First-principles data

Crystal, Symmetry, Case, Theory, Remark, Result
EuCrO3, -, "(001) film, about 8 Å thick, with Se for the outermost O", HSE06 hybrid DFT, -, electronic density of states near the Fermi level (within about 0.2 eV) 0.265 states/eV per atom; spin polarization near EF 100 %; maximum local spin moment 6.277 Bohr magnetons
CaPdAgSi2, I-4m2, "(100) surface, 6.3 Å film", DFT (PBEsol), doubtful, electronic density of states near the Fermi level (within about 0.2 eV) 0.678 states/eV per atom
CoCu6, R-3m, "(0001) surface, 14.4 Å film", r2SCAN meta-GGA, -, electronic density of states near the Fermi level (within about 0.2 eV) 0.392 states/eV per atom; spin polarization near EF -21.99 %; maximum local spin moment 1.924 Bohr magnetons
Mo3VNb, "Cmcm, #63", -, SG4, -, electronic density of states near the Fermi level (within about 0.2 eV) 0.563 states/eV per atom
CoIrSrB2, "I-4m2, #119", "(100)-oriented surface, 3.7 Å thick", HSE06 hybrid DFT, doubtful, electronic density of states near the Fermi level (within about 0.2 eV) 0.431 states/eV per atom
AlAu2Zr, "P63/mmc, #194", -, MS-B86bl, -, electronic density of states near the Fermi level (within about 0.2 eV) 0.501 states/eV per atom
Rh5Si3, "Pbam, #55", "(010)-oriented surface, 5.1 Å thick", WC, -, electronic density of states near the Fermi level (within about 0.2 eV) 0.673 states/eV per atom
Sn2InAu8, "C2/m, #12", "(001)-oriented surface, 19.3 Å thick", DFT (PBEsol), "doubtful: the cells may differ in a second way, such as a distortion that only some of them made, so their differences needn't come from the stated change", electronic density of states near the Fermi level (within about 0.2 eV) 0.378 states/eV per atom